Simulation summary

trigonal Ni$_{4}$Co$_{8}$Pd$_{3}$Pt [P3m1] was studied in GGA-PBEsol, where its magnetization M equals 1.08 μB/atom.
Within MACE-MPA-0 (machine-learned potential), tetragonal Fe$_{2}$PtNi$_{2}$ [P4mm] is found to have an E$_{f}$ of -0.05 eV atom⁻¹.
Pb substituting for Zr in ZrNb3C2N2 [P4/mmm] (1 in 4) was studied in SevenNet-0 (machine-learned potential), where its substitutional energy equals 6.68 eV.
Within HSE06 hybrid DFT, substitutional Hg on the Ga site in orthorhombic GaAl$_{3}$PAs$_{3}$ [Pmm2] (substituted fraction x = 1/4) is found to have a calculated max. energy gap near E$_{F}$ of 1.822 eV and a calculated HOMO-LUMO gap of 0.000 eV.